Relaxed structures from a DFT study of the reaction O-Mn(iPr-amd)* + H2S → O-Mn(SH)* + HiPr-amd (co-reactant's ligand exchange; following O-H* + Mn(iPr-amd)2 → O-Mn(iPr-amd)* + HiPr-amd; the grafted Mn is bonded to one O and one OH of the surface; iPr-amd = N,N'-diisopropylacetamidinato) on α-cristobalite SiO2(101) with 4.9 single silanols per nm²

They can include metastable forms and reference structures, such as a clean host or a free molecule. Learned potentials proposed many of the starting structures, and made any amorphous part.

A slab (C8H34MnN2O64SSi32, net moment 5 μB), relaxed in r2SCAN+rVV10 with the first 40 atoms held:
142
Lattice="12.8567 0 0 -2.0524 12.6918 0 0 0 27.5" pbc="T T F"
H 7.08 2.814 6
H 3.353 5.987 6
H -0.375 9.16 6
H 8.755 12.333 6
H 1.73 0.184 6.474
H 10.859 3.357 6.474
H 7.132 6.53 6.474
H 3.405 9.703 6.474
O 5.86 1.102 7.332
O 2.133 4.275 7.332
O 11.262 7.448 7.332
O 7.535 10.621 7.332
Si 6.589 2.542 7.355
Si 2.862 5.715 7.355
Si -0.866 8.888 7.355
Si 8.264 12.061 7.355
Si 2.254 0.294 7.843
O 9.266 0.518 7.774
Si 11.383 3.467 7.843
O 5.539 3.691 7.774
Si 7.656 6.64 7.843
O 1.812 6.864 7.774
Si 3.929 9.813 7.843
O 10.942 10.037 7.774
O 0 2.816 7.898
O 9.129 5.989 7.898
O 5.402 9.162 7.898
O 1.675 12.335 7.898
Si 5.232 0.017 8.345
O 2.383 1.84 8.29
Si 1.505 3.19 8.345
O 11.512 5.013 8.29
Si 10.634 6.363 8.345
O 7.785 8.186 8.29
Si 6.907 9.536 8.345
O 4.058 11.358 8.29
O 7.806 2.577 8.414
O 4.078 5.75 8.414
O 0.351 8.923 8.414
O 9.48 12.096 8.414
Si 10.774 11.239 8.848
Si 9.107 1.719 8.855
O 10.408 2.678 8.861
Si 5.377 4.888 8.851
O 6.677 5.847 8.865
Si 1.653 8.068 8.857
O 2.955 9.02 8.864
O -0.774 12.187 8.867
O 5.275 0.661 9.819
O 1.529 3.832 9.824
O 10.668 7.007 9.823
O 6.902 10.162 9.832
O 5.18 4.279 10.336
O 10.519 10.67 10.338
O 8.938 1.156 10.356
O 1.481 7.528 10.375
O 0.096 2.143 11.234
O 9.172 5.354 11.209
O 1.782 11.677 11.215
Si 4.622 0.406 11.267
Si 0.866 3.567 11.265
Si 9.978 6.756 11.253
O 5.451 8.565 11.332
Si 6.247 9.983 11.296
O 3.57 1.602 11.571
O -0.161 4.767 11.609
O 8.969 7.968 11.589
O 5.272 11.214 11.625
Si 9.396 1.382 11.895
Si 5.649 4.502 11.869
Si 1.917 7.726 11.924
Si 11.044 10.854 11.855
O -0.335 10.224 11.977
O 7.128 3.915 12.131
O 10.87 0.77 12.158
O 9.535 2.958 12.247
O 5.747 6.078 12.19
O 3.385 7.127 12.22
Si 1.176 10.675 12.331
O -1.681 12.409 12.269
O 5.753 0.45 12.407
Si 12.423 1.114 12.378
O 2.025 3.586 12.394
Si 8.671 4.313 12.354
O 11.127 6.747 12.395
Si 4.949 7.462 12.407
O 2 9.28 12.368
O 7.447 9.978 12.386
Si 3.344 2.707 12.731
Si -0.4 5.894 12.746
Si 8.742 9.089 12.736
O 8.339 0.648 12.849
O 4.608 3.716 12.832
O 0.856 6.908 12.837
O 10.038 10.055 12.845
Si 5.036 12.293 12.839
O 1.296 11.486 13.734
O -0.171 1.802 13.837
O 8.888 5.026 13.811
O 5.248 7.999 13.922
H 0.753 1.79 14.126
O 3 1.95 14.136
H 6.187 8.172 14.093
O 8.381 8.345 14.148
H 3.308 1.036 14.217
H 9.789 4.973 14.156
O -0.723 5.173 14.174
H 8.68 7.432 14.241
O 4.847 11.597 14.24
H -0.408 4.268 14.281
H -0.148 8.974 14.382
H 1.195 10.988 14.603
H 2.116 7.987 15.174
C -0.47 9.074 15.421
Mn 3.45 11.132 15.45
H -1.101 9.963 15.494
H 5.081 2.012 15.638
H -1.084 8.2 15.653
H 4.851 8.64 15.825
N 1.52 10.369 16.134
H 1.077 7.012 16.213
C 1.644 7.943 16.159
H 6.072 10.078 16.249
C 0.736 9.151 16.357
H 6.423 1.376 16.599
C 5.434 1.839 16.654
N 2.338 12.355 16.725
S 5.002 9.519 16.844
H 2.429 7.916 16.918
C 1.392 11.453 16.923
H 5.536 2.806 17.149
C 4.479 0.936 17.424
H 3.493 1.422 17.447
H 0.37 9.134 17.391
H -0.66 11.22 17.509
C 0.275 11.603 17.915
H 0.141 12.643 18.202
H 5.959 0.274 18.846
H 0.497 11.032 18.82
C 4.972 0.743 18.858
H 4.302 0.104 19.436
H 5.056 1.703 19.371

A slab (C8H34MnN2O64SSi32, net moment 5 μB), relaxed in r2SCAN+rVV10 with the first 40 atoms held:
142
Lattice="12.8567 0 0 -2.0524 12.6918 0 0 0 27.5" pbc="T T F"
H 7.08 2.814 6
H 3.353 5.987 6
H -0.375 9.16 6
H 8.755 12.333 6
H 1.73 0.184 6.474
H 10.859 3.357 6.474
H 7.132 6.53 6.474
H 3.405 9.703 6.474
O 5.86 1.102 7.332
O 2.133 4.275 7.332
O 11.262 7.448 7.332
O 7.535 10.621 7.332
Si 6.589 2.542 7.355
Si 2.862 5.715 7.355
Si -0.866 8.888 7.355
Si 8.264 12.061 7.355
Si 2.254 0.294 7.843
O 9.266 0.518 7.774
Si 11.383 3.467 7.843
O 5.539 3.691 7.774
Si 7.656 6.64 7.843
O 1.812 6.864 7.774
Si 3.929 9.813 7.843
O 10.942 10.037 7.774
O 0 2.816 7.898
O 9.129 5.989 7.898
O 5.402 9.162 7.898
O 1.675 12.335 7.898
Si 5.232 0.017 8.345
O 2.383 1.84 8.29
Si 1.505 3.19 8.345
O 11.512 5.013 8.29
Si 10.634 6.363 8.345
O 7.785 8.186 8.29
Si 6.907 9.536 8.345
O 4.058 11.358 8.29
O 7.806 2.577 8.414
O 4.078 5.75 8.414
O 0.351 8.923 8.414
O 9.48 12.096 8.414
Si 10.774 11.239 8.849
Si 9.107 1.72 8.853
O 10.408 2.678 8.861
Si 5.377 4.889 8.853
O 6.678 5.847 8.865
Si 1.652 8.068 8.855
O 2.955 9.02 8.864
O -0.774 12.187 8.867
O 5.273 0.651 9.824
O 1.532 3.831 9.825
O 10.664 7.008 9.823
O 6.911 10.156 9.832
O 5.183 4.293 10.343
O 10.521 10.671 10.34
O 8.939 1.156 10.354
O 1.468 7.527 10.37
O 0.101 2.138 11.231
O 9.169 5.356 11.21
O 1.769 11.679 11.234
Si 4.621 0.401 11.274
Si 0.869 3.564 11.264
Si 9.976 6.758 11.254
O 5.446 8.566 11.329
Si 6.246 9.98 11.292
O 3.579 1.606 11.575
O -0.164 4.759 11.607
O 8.967 7.969 11.596
O 5.277 11.221 11.598
Si 9.398 1.384 11.891
Si 5.65 4.515 11.878
Si 1.913 7.718 11.916
Si 11.041 10.852 11.859
O -0.341 10.216 11.987
O 7.127 3.922 12.14
O 10.871 0.771 12.156
O 9.535 2.96 12.243
O 5.752 6.089 12.214
O 3.382 7.116 12.19
Si 1.17 10.664 12.342
O -1.679 12.408 12.273
O 5.752 0.436 12.416
Si 12.424 1.113 12.376
O 2.025 3.583 12.397
Si 8.671 4.315 12.356
O 11.128 6.745 12.394
Si 4.938 7.47 12.412
O 1.997 9.271 12.367
O 7.439 9.978 12.391
Si 3.349 2.71 12.734
Si -0.402 5.887 12.743
Si 8.736 9.09 12.741
O 8.339 0.651 12.844
O 4.606 3.726 12.837
O 0.857 6.897 12.832
O 10.029 10.06 12.847
Si 5.046 12.286 12.824
O -0.175 1.806 13.835
O 8.897 5.022 13.815
O 1.292 11.456 13.757
O 5.185 8.027 13.924
H 0.748 1.79 14.129
O 3.013 1.947 14.139
H 9.803 4.975 14.15
H 3.309 1.028 14.202
O -0.727 5.165 14.171
H 6.121 8.112 14.157
O 8.382 8.354 14.158
O 4.89 11.564 14.216
H -0.414 4.258 14.273
H 8.69 7.445 14.26
H -0.048 8.874 14.398
H 1.237 10.931 14.604
H 2.219 7.843 15.11
C -0.345 8.943 15.446
Mn 3.556 10.922 15.411
H 5.229 1.793 15.566
H -0.977 9.827 15.561
H -0.949 8.06 15.669
H 6.218 10.032 15.706
C 1.787 7.794 16.113
N 1.668 10.216 16.133
H 1.226 6.861 16.188
C 0.885 8.998 16.353
H 6.582 1.222 16.547
C 5.586 1.671 16.588
S 5.442 9.566 16.704
N 2.519 12.18 16.745
H 2.608 7.771 16.831
C 1.558 11.294 16.935
H 5.672 2.661 17.04
C 4.647 0.785 17.397
H 3.655 1.259 17.41
H 0.544 8.967 17.396
H 5.812 10.564 17.525
H -0.496 11.082 17.524
C 0.445 11.448 17.931
H 0.326 12.486 18.233
H 6.14 0.195 18.839
C 5.146 0.651 18.836
H 0.663 10.863 18.828
H 5.221 1.631 19.313
H 4.486 0.026 19.438

A slab (C8H34MnN2O64SSi32, net moment 5 μB), relaxed in r2SCAN+rVV10 with the first 40 atoms held:
142
Lattice="12.8567 0 0 -2.0524 12.6918 0 0 0 27.5" pbc="T T F"
H 7.08 2.814 6
H 3.353 5.987 6
H -0.375 9.16 6
H 8.755 12.333 6
H 1.73 0.184 6.474
H 10.859 3.357 6.474
H 7.132 6.53 6.474
H 3.405 9.703 6.474
O 5.86 1.102 7.332
O 2.133 4.275 7.332
O 11.262 7.448 7.332
O 7.535 10.621 7.332
Si 6.589 2.542 7.355
Si 2.862 5.715 7.355
Si -0.866 8.888 7.355
Si 8.264 12.061 7.355
Si 2.254 0.294 7.843
O 9.266 0.518 7.774
Si 11.383 3.467 7.843
O 5.539 3.691 7.774
Si 7.656 6.64 7.843
O 1.812 6.864 7.774
Si 3.929 9.813 7.843
O 10.942 10.037 7.774
O 0 2.816 7.898
O 9.129 5.989 7.898
O 5.402 9.162 7.898
O 1.675 12.335 7.898
Si 5.232 0.017 8.345
O 2.383 1.84 8.29
Si 1.505 3.19 8.345
O 11.512 5.013 8.29
Si 10.634 6.363 8.345
O 7.785 8.186 8.29
Si 6.907 9.536 8.345
O 4.058 11.358 8.29
O 7.806 2.577 8.414
O 4.078 5.75 8.414
O 0.351 8.923 8.414
O 9.48 12.096 8.414
Si 1.646 8.064 8.849
Si 10.778 11.241 8.846
Si 9.105 1.717 8.858
O 10.407 2.674 8.863
Si 5.377 4.895 8.858
O 6.683 5.845 8.865
O 2.954 9.012 8.866
O -0.775 12.193 8.864
O 5.251 0.646 9.834
O 1.547 3.842 9.817
O 10.649 6.994 9.83
O 6.978 10.145 9.832
O 1.402 7.472 10.332
O 10.555 10.677 10.341
O 8.923 1.15 10.36
O 5.18 4.37 10.378
O 0.094 2.138 11.177
Si 0.87 3.559 11.244
O 1.778 11.637 11.233
Si 4.619 0.357 11.292
O 9.216 5.325 11.266
Si 9.999 6.744 11.282
O 5.481 8.51 11.253
Si 6.302 9.914 11.271
O -0.16 4.75 11.594
O 8.989 7.948 11.642
O 5.309 11.143 11.559
O 3.602 1.564 11.669
Si 9.387 1.34 11.902
Si 5.643 4.555 11.921
Si 1.91 7.662 11.854
Si 11.079 10.872 11.857
O 3.384 7.026 12.017
O -0.323 10.213 12.034
O 10.88 0.759 12.133
O 7.116 3.947 12.151
Si 12.43 1.125 12.337
O 9.482 2.906 12.295
O 2.038 9.21 12.268
O -1.647 12.434 12.264
O 5.784 0.362 12.414
O 2.02 3.56 12.379
Si 8.668 4.294 12.397
O 5.734 6.108 12.378
O 11.173 6.747 12.396
Si 4.892 7.487 12.362
O 7.432 9.878 12.43
Si 1.215 10.614 12.376
Si -0.376 5.868 12.747
Si 3.345 2.719 12.768
O 0.898 6.863 12.843
Si 8.796 9.08 12.792
O 10.027 10.127 12.834
Si 5.065 12.178 12.795
O 8.366 0.535 12.856
O 4.606 3.73 12.855
O -0.176 1.859 13.78
O 4.986 8.207 13.83
O 1.406 11.243 13.821
O 8.855 4.975 13.868
H 5.151 9.164 13.861
H 0.743 1.837 14.086
O 4.808 11.377 14.147
O 2.954 2.084 14.221
H -0.453 4.192 14.215
O -0.693 5.126 14.164
H 9.767 5.065 14.175
H 8.337 7.527 14.32
O 8.717 8.41 14.265
H 3.471 1.351 14.586
Mn 3.03 11.441 14.948
H -1.181 9.841 15.024
H 5.478 2.308 15.122
H 10.57 12.169 15.051
H 3.646 8.48 15.237
H 1.723 8.804 15.212
H 0.491 11.46 15.263
H 6.679 1.024 15.369
C 6.061 1.774 15.873
S 2.736 9.078 16.054
C -1.272 9.861 16.113
C 10.601 12.174 16.141
N 0.185 11.781 16.196
N 4.255 0.164 16.282
H 6.736 2.491 16.342
H 10.598 9.466 16.356
H -0.08 0.516 16.469
H -0.516 9.201 16.542
H 9.641 11.805 16.505
C -1.122 11.285 16.635
C 1 12.655 16.795
C 5.174 1.121 16.926
H 4.6 1.912 17.42
H 4.59 12.329 17.47
H 2.415 1.759 17.726
H -1.125 11.254 17.728
C 6.031 0.399 17.964
C 2.553 0.71 17.997
H 1.599 0.328 18.345
H 6.705 1.097 18.463
H 3.37 12.594 18.721
H 3.271 0.675 18.814

A slab (C8H34MnN2O64SSi32, net moment 5 μB), relaxed in r2SCAN+rVV10 with the first 40 atoms held:
142
Lattice="12.8567 0 0 -2.0524 12.6918 0 0 0 27.5" pbc="T T F"
H 7.08 2.814 6
H 3.353 5.987 6
H -0.375 9.16 6
H 8.755 12.333 6
H 1.73 0.184 6.474
H 10.859 3.357 6.474
H 7.132 6.53 6.474
H 3.405 9.703 6.474
O 5.86 1.102 7.332
O 2.133 4.275 7.332
O 11.262 7.448 7.332
O 7.535 10.621 7.332
Si 6.589 2.542 7.355
Si 2.862 5.715 7.355
Si -0.866 8.888 7.355
Si 8.264 12.061 7.355
Si 2.254 0.294 7.843
O 9.266 0.518 7.774
Si 11.383 3.467 7.843
O 5.539 3.691 7.774
Si 7.656 6.64 7.843
O 1.812 6.864 7.774
Si 3.929 9.813 7.843
O 10.942 10.037 7.774
O 0 2.816 7.898
O 9.129 5.989 7.898
O 5.402 9.162 7.898
O 1.675 12.335 7.898
Si 5.232 0.017 8.345
O 2.383 1.84 8.29
Si 1.505 3.19 8.345
O 11.512 5.013 8.29
Si 10.634 6.363 8.345
O 7.785 8.186 8.29
Si 6.907 9.536 8.345
O 4.058 11.358 8.29
O 7.806 2.577 8.414
O 4.078 5.75 8.414
O 0.351 8.923 8.414
O 9.48 12.096 8.414
Si 1.646 8.064 8.848
Si 10.778 11.24 8.846
Si 9.105 1.717 8.858
O 10.407 2.675 8.863
Si 5.377 4.895 8.859
O 6.682 5.845 8.865
O 2.954 9.012 8.866
O -0.775 12.192 8.864
O 5.253 0.651 9.832
O 1.546 3.841 9.817
O 10.65 6.995 9.83
O 6.976 10.145 9.833
O 1.403 7.472 10.332
O 10.549 10.675 10.338
O 8.927 1.149 10.361
O 5.18 4.369 10.378
O 0.096 2.137 11.184
Si 0.873 3.558 11.247
O 1.783 11.635 11.218
Si 4.62 0.357 11.288
O 9.219 5.323 11.263
Si 10.002 6.742 11.281
O 5.487 8.507 11.259
Si 6.306 9.912 11.274
O -0.156 4.75 11.599
O 8.99 7.944 11.644
O 5.312 11.14 11.566
O 3.6 1.559 11.671
Si 9.391 1.338 11.903
Si 5.645 4.55 11.921
Si 1.913 7.663 11.853
Si 11.08 10.867 11.852
O 3.386 7.026 12.017
O -0.32 10.208 12.015
O 10.883 0.756 12.138
O 7.12 3.943 12.146
Si 12.434 1.12 12.342
O 9.487 2.905 12.295
O 2.042 9.212 12.265
O -1.644 12.429 12.26
O 5.784 0.361 12.411
O 2.025 3.559 12.379
Si 8.67 4.292 12.395
O 5.735 6.103 12.38
O 11.174 6.745 12.397
Si 4.894 7.483 12.364
O 7.439 9.878 12.43
Si 1.216 10.615 12.361
Si -0.373 5.87 12.749
Si 3.347 2.714 12.772
O 0.9 6.867 12.843
Si 8.801 9.077 12.792
O 10.036 10.119 12.834
Si 5.066 12.18 12.799
O 8.367 0.536 12.856
O 4.612 3.72 12.855
O -0.168 1.846 13.788
O 4.986 8.199 13.835
O 1.396 11.254 13.803
O 8.856 4.974 13.865
H 5.159 9.155 13.867
H 0.753 1.827 14.09
O 2.952 2.086 14.224
H -0.439 4.203 14.228
O -0.69 5.133 14.169
H 9.767 5.066 14.173
O 4.803 11.386 14.154
H 8.334 7.528 14.323
O 8.719 8.409 14.266
H 3.465 1.361 14.611
Mn 3.015 11.463 14.932
H 10.555 12.011 14.976
H 5.584 2.171 15.071
H -1.131 9.725 15.071
H 3.637 8.497 15.241
H 1.714 8.819 15.199
H 0.457 11.492 15.21
H 6.741 0.891 15.488
C 6.105 1.683 15.896
S 2.721 9.098 16.049
C 10.571 12.066 16.065
C -1.229 9.789 16.158
N 0.161 11.769 16.162
N 4.218 0.172 16.279
H 12.702 0.426 16.345
H 6.761 2.423 16.357
H 10.653 9.375 16.413
H 9.619 11.678 16.433
H -0.455 9.174 16.62
C -1.128 11.241 16.614
C 0.981 12.599 16.81
C 5.136 1.125 16.931
H 4.565 1.969 17.332
H -1.142 11.27 17.706
H 4.436 12.305 17.661
H 1.505 0.768 18.042
C 5.901 0.444 18.062
C 2.549 0.467 18.116
H 3.139 1.319 18.436
H 6.59 1.143 18.54
H 5.229 0.045 18.825
H 0.566 12.392 18.892

A slab (C8H32MnN2O64Si32, net moment 5 μB), relaxed in r2SCAN+rVV10 with the first 40 atoms held:
139
Lattice="12.8567 0 0 -2.0524 12.6918 0 0 0 27.5" pbc="T T F"
H 7.08 2.814 6
H 3.353 5.987 6
H -0.375 9.16 6
H 8.755 12.333 6
H 1.73 0.184 6.474
H 10.859 3.357 6.474
H 7.132 6.53 6.474
H 3.405 9.703 6.474
O 5.86 1.102 7.332
O 2.133 4.275 7.332
O 11.262 7.448 7.332
O 7.535 10.621 7.332
Si 6.589 2.542 7.355
Si 2.862 5.715 7.355
Si -0.866 8.888 7.355
Si 8.264 12.061 7.355
Si 2.254 0.294 7.843
O 9.266 0.518 7.774
Si 11.383 3.467 7.843
O 5.539 3.691 7.774
Si 7.656 6.64 7.843
O 1.812 6.864 7.774
Si 3.929 9.813 7.843
O 10.942 10.037 7.774
O 0 2.816 7.898
O 9.129 5.989 7.898
O 5.402 9.162 7.898
O 1.675 12.335 7.898
Si 5.232 0.017 8.345
O 2.383 1.84 8.29
Si 1.505 3.19 8.345
O 11.512 5.013 8.29
Si 10.634 6.363 8.345
O 7.785 8.186 8.29
Si 6.907 9.536 8.345
O 4.058 11.358 8.29
O 7.806 2.577 8.414
O 4.078 5.75 8.414
O 0.351 8.923 8.414
O 9.48 12.096 8.414
Si 1.648 8.064 8.847
Si 10.778 11.241 8.844
Si 9.105 1.716 8.86
O 10.407 2.674 8.863
Si 5.378 4.895 8.855
O 6.682 5.846 8.864
O 2.951 9.019 8.866
O -0.772 12.19 8.866
O 5.257 0.658 9.828
O 1.537 3.827 9.824
O 10.634 6.989 9.834
O 6.965 10.165 9.822
O 1.423 7.488 10.339
O 10.566 10.667 10.339
O 8.93 1.133 10.357
O 5.175 4.356 10.364
O 0.078 2.141 11.215
O 5.488 8.509 11.233
O 1.793 11.666 11.233
Si 4.632 0.402 11.29
Si 0.864 3.557 11.259
O 9.235 5.321 11.308
Si 10 6.749 11.299
Si 6.29 9.92 11.261
O -0.152 4.762 11.605
O 5.275 11.131 11.559
O 3.607 1.592 11.662
O 8.989 7.954 11.66
Si 9.39 1.316 11.904
Si 5.659 4.552 11.899
Si 1.942 7.658 11.86
Si 11.063 10.867 11.859
O 3.417 7.046 12.03
O 10.881 0.731 12.145
O 7.122 3.913 12.109
O -0.32 10.223 12.055
O 9.484 2.882 12.289
O 5.778 6.105 12.334
O 2.063 9.228 12.259
Si 1.222 10.596 12.289
O -1.636 12.425 12.261
O 5.783 0.374 12.417
Si 12.427 1.11 12.365
O 2.01 3.548 12.396
Si 8.665 4.268 12.409
O 11.192 6.773 12.393
Si 4.939 7.485 12.367
O 7.438 9.915 12.398
O 8.368 0.502 12.85
Si 3.355 2.738 12.788
O 4.606 3.761 12.839
Si -0.364 5.887 12.753
O 0.917 6.877 12.836
Si 8.776 9.096 12.798
O 10.043 10.103 12.841
Si 5.053 12.166 12.798
O -0.177 1.797 13.827
O 5.124 8.153 13.835
O 1.438 11.284 13.782
O 8.795 4.897 13.899
H 5.019 9.112 13.939
H 0.748 1.826 14.113
O 4.759 11.362 14.142
O 3.013 2.09 14.231
H 9.679 5.126 14.209
O -0.678 5.169 14.179
H 6.118 2.441 14.299
H -0.425 4.243 14.266
O 8.65 8.472 14.283
H 0.665 11.36 14.355
H 7.856 7.963 14.471
H 3.709 1.647 14.78
Mn 3.159 11.745 15.149
H 7.331 1.616 15.282
C 6.583 2.414 15.284
H 7.098 3.363 15.439
H -0.454 10.297 15.493
N 4.819 0.941 16.027
H -0.931 11.951 15.971
C -0.642 10.964 16.343
C 5.557 2.161 16.378
H 4.869 3.02 16.414
N 1.666 11.794 16.641
H 1.427 9.138 16.686
C 3.891 0.4 16.84
H -1.502 10.543 16.867
C 0.585 11.04 17.258
H 2.02 1.085 17.608
C 1.089 9.643 17.595
H 6.942 1.173 17.699
C 6.262 2.028 17.726
C 3.084 1.202 17.821
H 3.333 2.258 17.761
H 6.851 2.923 17.934
H 0.298 9.04 18.043
H 0.28 11.53 18.19
H 1.929 9.692 18.29
H 5.564 1.884 18.551
H 3.25 0.857 18.843

A slab (H16MnO64SSi32, net moment 5 μB), relaxed in r2SCAN+rVV10 with the first 40 atoms held:
114
Lattice="12.8567 0 0 -2.0524 12.6918 0 0 0 27.5" pbc="T T F"
H 7.08 2.814 6
H 3.353 5.987 6
H -0.375 9.16 6
H 8.755 12.333 6
H 1.73 0.184 6.474
H 10.859 3.357 6.474
H 7.132 6.53 6.474
H 3.405 9.703 6.474
O 5.86 1.102 7.332
O 2.133 4.275 7.332
O 11.262 7.448 7.332
O 7.535 10.621 7.332
Si 6.589 2.542 7.355
Si 2.862 5.715 7.355
Si -0.866 8.888 7.355
Si 8.264 12.061 7.355
Si 2.254 0.294 7.843
O 9.266 0.518 7.774
Si 11.383 3.467 7.843
O 5.539 3.691 7.774
Si 7.656 6.64 7.843
O 1.812 6.864 7.774
Si 3.929 9.813 7.843
O 10.942 10.037 7.774
O 0 2.816 7.898
O 9.129 5.989 7.898
O 5.402 9.162 7.898
O 1.675 12.335 7.898
Si 5.232 0.017 8.345
O 2.383 1.84 8.29
Si 1.505 3.19 8.345
O 11.512 5.013 8.29
Si 10.634 6.363 8.345
O 7.785 8.186 8.29
Si 6.907 9.536 8.345
O 4.058 11.358 8.29
O 7.806 2.577 8.414
O 4.078 5.75 8.414
O 0.351 8.923 8.414
O 9.48 12.096 8.414
Si 5.38 4.895 8.85
Si 10.778 11.24 8.848
Si 9.101 1.717 8.851
O 10.409 2.668 8.864
O 6.681 5.851 8.863
Si 1.648 8.064 8.85
O 2.95 9.021 8.866
O -0.771 12.19 8.867
O 5.282 0.641 9.825
O 1.559 3.787 9.849
O 10.65 7.004 9.825
O 6.915 10.185 9.824
O 8.874 1.127 10.334
O 1.437 7.485 10.344
O 10.57 10.679 10.348
O 5.199 4.333 10.35
Si 4.645 0.426 11.278
O 0.118 2.139 11.295
Si 0.927 3.541 11.311
O 9.282 5.313 11.28
Si 10.029 6.748 11.293
O 5.469 8.543 11.259
Si 6.284 9.945 11.289
O 1.822 11.688 11.323
O 3.616 1.633 11.567
O -0.078 4.756 11.644
O 9.001 7.935 11.66
O 5.278 11.144 11.678
Si 9.407 1.313 11.85
Si 5.724 4.55 11.868
Si 1.965 7.654 11.864
Si 11.07 10.853 11.872
O 10.877 0.649 11.985
O 3.439 7.035 12.032
O -0.304 10.218 12.039
O 7.182 3.899 12.068
O 9.567 2.875 12.223
O 5.838 6.111 12.262
O 2.081 9.224 12.262
Si 1.23 10.584 12.33
O -1.654 12.402 12.32
O 5.796 0.478 12.406
Si 12.386 1.076 12.357
Si 8.728 4.25 12.377
O 11.228 6.77 12.377
Si 4.966 7.464 12.36
O 7.466 9.916 12.386
O 2.074 3.521 12.462
Si 3.455 2.726 12.749
O 4.668 3.785 12.825
Si -0.333 5.893 12.77
Si 8.785 9.074 12.8
O 10.066 10.064 12.847
Si 5.06 12.261 12.845
O 8.396 0.563 12.855
O 0.945 6.886 12.853
O 12.505 1.816 13.807
O 1.402 11.247 13.841
O 8.851 4.855 13.872
O 5.188 8.051 13.858
O 3.444 1.823 14.107
H 4.942 8.962 14.057
H 9.728 5.069 14.21
O -0.674 5.19 14.195
H -0.354 4.292 14.325
O 8.639 8.452 14.28
O 4.647 11.666 14.256
H 7.829 7.976 14.485
H 0.78 11 14.535
H 12.309 1.303 14.594
Mn 2.969 12.44 14.864
H 3.426 2.194 14.997
S 3.764 0.208 16.745
H 2.624 12.599 17.681

A slab (H16MnO64SSi32, net moment 5 μB), relaxed in r2SCAN+rVV10 with the first 40 atoms held:
114
Lattice="12.8567 0 0 -2.0524 12.6918 0 0 0 27.5" pbc="T T F"
H 7.08 2.814 6
H 3.353 5.987 6
H -0.375 9.16 6
H 8.755 12.333 6
H 1.73 0.184 6.474
H 10.859 3.357 6.474
H 7.132 6.53 6.474
H 3.405 9.703 6.474
O 5.86 1.102 7.332
O 2.133 4.275 7.332
O 11.262 7.448 7.332
O 7.535 10.621 7.332
Si 6.589 2.542 7.355
Si 2.862 5.715 7.355
Si -0.866 8.888 7.355
Si 8.264 12.061 7.355
Si 2.254 0.294 7.843
O 9.266 0.518 7.774
Si 11.383 3.467 7.843
O 5.539 3.691 7.774
Si 7.656 6.64 7.843
O 1.812 6.864 7.774
Si 3.929 9.813 7.843
O 10.942 10.037 7.774
O 0 2.816 7.898
O 9.129 5.989 7.898
O 5.402 9.162 7.898
O 1.675 12.335 7.898
Si 5.232 0.017 8.345
O 2.383 1.84 8.29
Si 1.505 3.19 8.345
O 11.512 5.013 8.29
Si 10.634 6.363 8.345
O 7.785 8.186 8.29
Si 6.907 9.536 8.345
O 4.058 11.358 8.29
O 7.806 2.577 8.414
O 4.078 5.75 8.414
O 0.351 8.923 8.414
O 9.48 12.096 8.414
Si 5.38 4.894 8.849
Si 10.777 11.239 8.846
Si 9.103 1.717 8.852
O 10.409 2.669 8.864
O 6.681 5.85 8.863
Si 1.649 8.064 8.85
O 2.951 9.021 8.866
O -0.772 12.19 8.867
O 5.285 0.657 9.818
O 10.653 7.008 9.823
O 6.905 10.183 9.827
O 1.549 3.78 9.854
O 8.895 1.125 10.337
O 5.195 4.325 10.345
O 1.441 7.486 10.344
O 10.564 10.662 10.338
Si 4.638 0.41 11.263
O 0.116 2.133 11.317
Si 0.925 3.535 11.321
O 9.304 5.301 11.274
Si 10.035 6.744 11.29
O 5.498 8.517 11.272
Si 6.291 9.933 11.299
O 1.832 11.662 11.255
O 3.594 1.599 11.574
O -0.07 4.753 11.669
O 8.998 7.92 11.661
O 5.275 11.117 11.711
Si 9.412 1.308 11.86
Si 5.732 4.516 11.862
Si 1.978 7.657 11.861
Si 11.083 10.829 11.856
O 10.879 0.638 12.028
O 7.201 3.883 12.039
O 3.449 7.029 12.025
O -0.289 10.199 12.005
O 9.582 2.868 12.236
O 5.832 6.074 12.275
O 2.1 9.225 12.26
Si 1.241 10.583 12.295
O -1.638 12.382 12.29
O 5.785 0.46 12.395
Si 12.399 1.051 12.366
Si 8.738 4.243 12.37
O 11.236 6.777 12.371
Si 4.978 7.438 12.365
O 7.484 9.917 12.385
O 2.076 3.502 12.47
Si 3.454 2.701 12.757
O 4.702 3.712 12.812
Si -0.326 5.908 12.777
Si 8.796 9.065 12.8
O 10.085 10.045 12.84
O 8.386 0.562 12.85
O 0.959 6.891 12.852
Si 5.048 12.26 12.854
O -0.279 1.74 13.839
O 1.419 11.296 13.774
O 8.84 4.859 13.861
O 5.198 8.02 13.866
H 4.949 8.928 14.067
O 3.459 1.924 14.196
H 9.711 5.076 14.211
O -0.689 5.242 14.214
O 8.651 8.448 14.282
O 4.647 11.696 14.282
H -0.258 4.413 14.44
H 7.844 7.965 14.486
H 0.777 11.182 14.49
H 12.203 1.275 14.592
H 2.619 1.653 14.579
Mn 2.969 12.409 14.937
S 1.461 12.583 16.686
H 1.843 11.48 17.351
